Calculations on Cd4ZnSe4S (Cm) with MS2 (remark: doubtful: it includes the strain energy of another functional's geometry) yield a ΔH_mix relative to Cd₄ZnS₅ (Cm) and Cd₄ZnSe₅ (Cm) of 6.738 meV per atom.
With PBE, we obtain for Cd4ZnSe3S2 (Cm) (remark: doubtful: it includes the strain energy of another functional's geometry) a ΔH_mix relative to Cd₄ZnS₅ (Cm) and Cd₄ZnSe₅ (Cm) of 8.375 meV per atom.